r2SCAN+rVV10 gives monoclinic Ba₆RhAs₂I₃ (No. 12) a n(As 4p) per atom summed over filled states of 5.0, a normalized first moment of the occupied As 4p projected density of states about the VBM of -0.34 eV, a n(I 5p) per atom summed over filled states of 5.7 and a normalized first moment of the occupied I 5p projected density of states about the VBM of -3.40 eV.
r2SCAN gives Y2Co3Ga4 (Fmmm) a n(Ga 4p) per atom summed over filled states of 2.3 and an occupied Ga 4p band center relative to the Fermi level of -3.25 eV.